DFT results

r²SCAN+rVV10 predicts that Bi3Se4Br (C2/m) has a root mean square displacement (RMSD) of Br along the crystallographic a axis at 298 K of 0.152 Å, an RMS atomic displacement (Br, b axis, 298 K) of 0.147 Å and a r.m.s. amplitude of thermal vibration of Br along the c-axis at T = 298 K of 0.137 Å.

r2SCAN gives orthorhombic Pr2Cu2O5 (Pbam) a root mean square displacement (RMSD) of Pr along the crystallographic a axis at 298 K of 0.086 Å, an RMS atomic displacement (Pr, b axis, 298 K) of 0.072 Å, a r.m.s. amplitude of thermal vibration of Pr along the c-axis at T = 298 K of 0.068 Å, a root mean square displacement (RMSD) of Cu along the crystallographic a axis at 298 K of 0.075 Å, an RMS atomic displacement (Cu, b axis, 298 K) of 0.074 Å and a r.m.s. amplitude of thermal vibration of Cu along the c-axis at T = 298 K of 0.056 Å.

r2SCAN gives trigonal BaZrTeO6 (P-31c) a r.m.s. amplitude of thermal vibration of O along the c-axis at T = 298 K of 0.105 Å and an rms displacement of O perpendicular to c at 298 K of 0.101 Å.

r²SCAN+rVV10 gives orthorhombic Fr2Ag2ZrSe4 (C222) a root mean square displacement (RMSD) of Zr along the crystallographic a axis at 298 K of 0.097 Å, an RMS atomic displacement (Zr, b axis, 298 K) of 0.110 Å, a r.m.s. amplitude of thermal vibration of Zr along the c-axis at T = 298 K of 0.096 Å, a root mean square displacement (RMSD) of Se along the crystallographic a axis at 298 K of 0.122 Å, an RMS atomic displacement (Se, b axis, 298 K) of 0.134 Å and a r.m.s. amplitude of thermal vibration of Se along the c-axis at T = 298 K of 0.123 Å.

r2SCAN gives orthorhombic Hf(CN2)2 (Pbcn) a root mean square displacement (RMSD) of N along the crystallographic a axis at 298 K of 0.104 Å, an RMS atomic displacement (N, b axis, 298 K) of 0.132 Å and a r.m.s. amplitude of thermal vibration of N along the c-axis at T = 298 K of 0.128 Å.

r2SCAN predicts that monoclinic MgMnMo2N4 (P2/c) has a root mean square displacement (RMSD) of Mo along the crystallographic a axis at 298 K of 0.042 Å, an RMS atomic displacement (Mo, b axis, 298 K) of 0.041 Å, a r.m.s. amplitude of thermal vibration of Mo along the c-axis at T = 298 K of 0.040 Å, a root mean square displacement (RMSD) of N along the crystallographic a axis at 298 K of 0.057 Å, an RMS atomic displacement (N, b axis, 298 K) of 0.058 Å and a r.m.s. amplitude of thermal vibration of N along the c-axis at T = 298 K of 0.058 Å.

r²SCAN+rVV10 predicts that CaGaAlSe4 (P4/nbm) has a r.m.s. amplitude of thermal vibration of Se along the c-axis at T = 298 K of 0.095 Å and an rms displacement of Se perpendicular to c at 298 K of 0.108 Å.

r2SCAN gives orthorhombic AgInS2 (Pna2_1) a root mean square displacement (RMSD) of Ag along the crystallographic a axis at 298 K of 0.187 Å, an RMS atomic displacement (Ag, b axis, 298 K) of 0.185 Å, a r.m.s. amplitude of thermal vibration of Ag along the c-axis at T = 298 K of 0.180 Å, a root mean square displacement (RMSD) of In along the crystallographic a axis at 298 K of 0.123 Å, an RMS atomic displacement (In, b axis, 298 K) of 0.124 Å and a r.m.s. amplitude of thermal vibration of In along the c-axis at T = 298 K of 0.124 Å.

r2SCAN gives monoclinic Zr2TaC2 (C2/c) a root mean square displacement (RMSD) of C along the crystallographic a axis at 298 K of 0.060 Å, an RMS atomic displacement (C, b axis, 298 K) of 0.065 Å and a r.m.s. amplitude of thermal vibration of C along the c-axis at T = 298 K of 0.060 Å.

r²SCAN+rVV10 predicts that Rb2CuBr3 (Pnma) has a root mean square displacement (RMSD) of Br along the crystallographic a axis at 298 K of 0.145 Å, an RMS atomic displacement (Br, b axis, 298 K) of 0.157 Å and a r.m.s. amplitude of thermal vibration of Br along the c-axis at T = 298 K of 0.148 Å.

r²SCAN+rVV10 predicts that K3Bi3HfSe8 (R-3m) has a r.m.s. amplitude of thermal vibration of K along the c-axis at T = 298 K of 0.124 Å, an rms displacement of K perpendicular to c at 298 K of 0.152 Å, a r.m.s. amplitude of thermal vibration of Bi along the c-axis at T = 298 K of 0.127 Å, an rms displacement of Bi perpendicular to c at 298 K of 0.104 Å, a r.m.s. amplitude of thermal vibration of Hf along the c-axis at T = 298 K of 0.125 Å and an rms displacement of Hf perpendicular to c at 298 K of 0.099 Å.

r2SCAN gives triclinic LiCdBO3 (P-1) a root mean square displacement (RMSD) of B along the crystallographic a axis at 298 K of 0.079 Å, an RMS atomic displacement (B, b axis, 298 K) of 0.079 Å, a r.m.s. amplitude of thermal vibration of B along the c-axis at T = 298 K of 0.087 Å, a root mean square displacement (RMSD) of O along the crystallographic a axis at 298 K of 0.090 Å, an RMS atomic displacement (O, b axis, 298 K) of 0.088 Å and a r.m.s. amplitude of thermal vibration of O along the c-axis at T = 298 K of 0.104 Å.

r2SCAN predicts that triclinic KNa2P3O9 (P-1) has a root mean square displacement (RMSD) of K along the crystallographic a axis at 298 K of 0.159 Å, an RMS atomic displacement (K, b axis, 298 K) of 0.172 Å, a r.m.s. amplitude of thermal vibration of K along the c-axis at T = 298 K of 0.145 Å, a root mean square displacement (RMSD) of Na along the crystallographic a axis at 298 K of 0.127 Å, an RMS atomic displacement (Na, b axis, 298 K) of 0.146 Å and a r.m.s. amplitude of thermal vibration of Na along the c-axis at T = 298 K of 0.132 Å.

r²SCAN+rVV10 gives orthorhombic BaY2Te4 (Pnma) a root mean square displacement (RMSD) of Te along the crystallographic a axis at 298 K of 0.105 Å, an RMS atomic displacement (Te, b axis, 298 K) of 0.099 Å and a r.m.s. amplitude of thermal vibration of Te along the c-axis at T = 298 K of 0.106 Å.

r2SCAN predicts that tetragonal TbVO4 (I4_1/amd) has a r.m.s. amplitude of thermal vibration of Tb along the c-axis at T = 298 K of 0.062 Å, an rms displacement of Tb perpendicular to c at 298 K of 0.070 Å, a r.m.s. amplitude of thermal vibration of V along the c-axis at T = 298 K of 0.058 Å, an rms displacement of V perpendicular to c at 298 K of 0.070 Å, a r.m.s. amplitude of thermal vibration of O along the c-axis at T = 298 K of 0.085 Å and an rms displacement of O perpendicular to c at 298 K of 0.100 Å.

r²SCAN+rVV10 predicts that monoclinic Ba3OSe2 (C2/c) has a root mean square displacement (RMSD) of Se along the crystallographic a axis at 298 K of 0.148 Å, an RMS atomic displacement (Se, b axis, 298 K) of 0.117 Å and a r.m.s. amplitude of thermal vibration of Se along the c-axis at T = 298 K of 0.116 Å.

r2SCAN gives monoclinic La4N2S3 (C2/c) a root mean square displacement (RMSD) of S along the crystallographic a axis at 298 K of 0.092 Å, an RMS atomic displacement (S, b axis, 298 K) of 0.092 Å and a r.m.s. amplitude of thermal vibration of S along the c-axis at T = 298 K of 0.122 Å.

r2SCAN gives tetragonal Na5Y4Si4O16F (I-4) a r.m.s. amplitude of thermal vibration of Na along the c-axis at T = 298 K of 0.157 Å, an rms displacement of Na perpendicular to c at 298 K of 0.107 Å, a r.m.s. amplitude of thermal vibration of Y along the c-axis at T = 298 K of 0.070 Å, an rms displacement of Y perpendicular to c at 298 K of 0.065 Å, a r.m.s. amplitude of thermal vibration of Si along the c-axis at T = 298 K of 0.061 Å and an rms displacement of Si perpendicular to c at 298 K of 0.067 Å.

r2SCAN predicts that Sr3B2S6 (C2/c) has a root mean square displacement (RMSD) of Sr along the crystallographic a axis at 298 K of 0.105 Å, an RMS atomic displacement (Sr, b axis, 298 K) of 0.112 Å, a r.m.s. amplitude of thermal vibration of Sr along the c-axis at T = 298 K of 0.110 Å, a root mean square displacement (RMSD) of B along the crystallographic a axis at 298 K of 0.104 Å, an RMS atomic displacement (B, b axis, 298 K) of 0.100 Å and a r.m.s. amplitude of thermal vibration of B along the c-axis at T = 298 K of 0.103 Å.

r2SCAN gives hexagonal Cs3Ga2F9 (P6_3/mmc) a r.m.s. amplitude of thermal vibration of Cs along the c-axis at T = 298 K of 0.157 Å, an rms displacement of Cs perpendicular to c at 298 K of 0.137 Å, a r.m.s. amplitude of thermal vibration of Ga along the c-axis at T = 298 K of 0.118 Å, an rms displacement of Ga perpendicular to c at 298 K of 0.117 Å, a r.m.s. amplitude of thermal vibration of F along the c-axis at T = 298 K of 0.141 Å and an rms displacement of F perpendicular to c at 298 K of 0.145 Å.

r2SCAN predicts that D019 MoIr3 has a r.m.s. amplitude of thermal vibration of Mo along the c-axis at T = 298 K of 0.048 Å, an rms displacement of Mo perpendicular to c at 298 K of 0.047 Å, a r.m.s. amplitude of thermal vibration of Ir along the c-axis at T = 298 K of 0.048 Å and an rms displacement of Ir perpendicular to c at 298 K of 0.047 Å.

r2SCAN gives hexagonal In2(HPO3)3 (P6_3/m) a r.m.s. amplitude of thermal vibration of In along the c-axis at T = 298 K of 0.081 Å, an rms displacement of In perpendicular to c at 298 K of 0.122 Å, a r.m.s. amplitude of thermal vibration of H along the c-axis at T = 298 K of 0.190 Å, an rms displacement of H perpendicular to c at 298 K of 0.177 Å, a r.m.s. amplitude of thermal vibration of P along the c-axis at T = 298 K of 0.102 Å and an rms displacement of P perpendicular to c at 298 K of 0.108 Å.

r²SCAN+U predicts that tetragonal MnHfSnO6 (P4_2nm) has a r.m.s. amplitude of thermal vibration of Mn along the c-axis at T = 298 K of 0.049 Å, an rms displacement of Mn perpendicular to c at 298 K of 0.054 Å, a r.m.s. amplitude of thermal vibration of Hf along the c-axis at T = 298 K of 0.052 Å, an rms displacement of Hf perpendicular to c at 298 K of 0.062 Å, a r.m.s. amplitude of thermal vibration of Sn along the c-axis at T = 298 K of 0.049 Å and an rms displacement of Sn perpendicular to c at 298 K of 0.057 Å.

r2SCAN predicts that tetragonal Li2BeSiS4 (I-4) has a r.m.s. amplitude of thermal vibration of Li along the c-axis at T = 298 K of 0.154 Å, an rms displacement of Li perpendicular to c at 298 K of 0.127 Å, a r.m.s. amplitude of thermal vibration of Be along the c-axis at T = 298 K of 0.102 Å, an rms displacement of Be perpendicular to c at 298 K of 0.102 Å, a r.m.s. amplitude of thermal vibration of Si along the c-axis at T = 298 K of 0.085 Å and an rms displacement of Si perpendicular to c at 298 K of 0.085 Å.

r2SCAN predicts that monoclinic YBS3 (P2_1/c) has a root mean square displacement (RMSD) of S along the crystallographic a axis at 298 K of 0.098 Å, an RMS atomic displacement (S, b axis, 298 K) of 0.096 Å and a r.m.s. amplitude of thermal vibration of S along the c-axis at T = 298 K of 0.095 Å.

r2SCAN predicts that tetragonal CuZn2GaS4 (I-42m) has a r.m.s. amplitude of thermal vibration of Cu along the c-axis at T = 298 K of 0.118 Å, an rms displacement of Cu perpendicular to c at 298 K of 0.116 Å, a r.m.s. amplitude of thermal vibration of Zn along the c-axis at T = 298 K of 0.101 Å, an rms displacement of Zn perpendicular to c at 298 K of 0.101 Å, a r.m.s. amplitude of thermal vibration of Ga along the c-axis at T = 298 K of 0.087 Å and an rms displacement of Ga perpendicular to c at 298 K of 0.089 Å.

r²SCAN+rVV10 gives orthorhombic BaSrMgSbAs (Cmc2_1) a root mean square displacement (RMSD) of Mg along the crystallographic a axis at 298 K of 0.105 Å, an RMS atomic displacement (Mg, b axis, 298 K) of 0.116 Å, a r.m.s. amplitude of thermal vibration of Mg along the c-axis at T = 298 K of 0.113 Å, a root mean square displacement (RMSD) of Sb along the crystallographic a axis at 298 K of 0.095 Å, an RMS atomic displacement (Sb, b axis, 298 K) of 0.107 Å and a r.m.s. amplitude of thermal vibration of Sb along the c-axis at T = 298 K of 0.096 Å.

r²SCAN+U gives rhombohedral CoTiF6 (R-3) a r.m.s. amplitude of thermal vibration of Co along the c-axis at T = 298 K of 0.090 Å, an rms displacement of Co perpendicular to c at 298 K of 0.090 Å, a r.m.s. amplitude of thermal vibration of Ti along the c-axis at T = 298 K of 0.081 Å, an rms displacement of Ti perpendicular to c at 298 K of 0.087 Å, a r.m.s. amplitude of thermal vibration of F along the c-axis at T = 298 K of 0.124 Å and an rms displacement of F perpendicular to c at 298 K of 0.122 Å.

r²SCAN+rVV10 predicts that monoclinic CaYAgSe3 (P2_1/m) has a root mean square displacement (RMSD) of Y along the crystallographic a axis at 298 K of 0.093 Å, an RMS atomic displacement (Y, b axis, 298 K) of 0.082 Å, a r.m.s. amplitude of thermal vibration of Y along the c-axis at T = 298 K of 0.099 Å, a root mean square displacement (RMSD) of Se along the crystallographic a axis at 298 K of 0.102 Å, an RMS atomic displacement (Se, b axis, 298 K) of 0.095 Å and a r.m.s. amplitude of thermal vibration of Se along the c-axis at T = 298 K of 0.100 Å.

r²SCAN+rVV10 predicts that orthorhombic TiO(IO3)2 (Cmc2_1) has a root mean square displacement (RMSD) of Ti along the crystallographic a axis at 298 K of 0.076 Å, an RMS atomic displacement (Ti, b axis, 298 K) of 0.086 Å, a r.m.s. amplitude of thermal vibration of Ti along the c-axis at T = 298 K of 0.063 Å, a root mean square displacement (RMSD) of I along the crystallographic a axis at 298 K of 0.087 Å, an RMS atomic displacement (I, b axis, 298 K) of 0.103 Å and a r.m.s. amplitude of thermal vibration of I along the c-axis at T = 298 K of 0.075 Å.

r2SCAN predicts that tetragonal BeS (P4_2/mnm) has a r.m.s. amplitude of thermal vibration of Be along the c-axis at T = 298 K of 0.083 Å, an rms displacement of Be perpendicular to c at 298 K of 0.092 Å, a r.m.s. amplitude of thermal vibration of S along the c-axis at T = 298 K of 0.071 Å and an rms displacement of S perpendicular to c at 298 K of 0.078 Å.

r²SCAN+rVV10 predicts that tetragonal Cu2ZnGeTe4 (I-42m) has a r.m.s. amplitude of thermal vibration of Cu along the c-axis at T = 298 K of 0.129 Å, an rms displacement of Cu perpendicular to c at 298 K of 0.124 Å, a r.m.s. amplitude of thermal vibration of Zn along the c-axis at T = 298 K of 0.123 Å, an rms displacement of Zn perpendicular to c at 298 K of 0.121 Å, a r.m.s. amplitude of thermal vibration of Ge along the c-axis at T = 298 K of 0.099 Å and an rms displacement of Ge perpendicular to c at 298 K of 0.101 Å.